DFT results

1. Ca4GeSe5 (I4, tetragonal), at 300 K: r²SCAN+rVV10 upper cut-off frequency enclosing 50% of the integrated spectral thermal conductivity κ(ω) 47 1/cm, upper cut-off frequency enclosing 90% of the integrated spectral thermal conductivity κ(ω) 152 1/cm
2. SrAlSiN3 (P21), at 600 K: r²SCAN upper cut-off frequency enclosing 50% of the integrated spectral thermal conductivity κ(ω) 68 1/cm, upper cut-off frequency enclosing 90% of the integrated spectral thermal conductivity κ(ω) 386 1/cm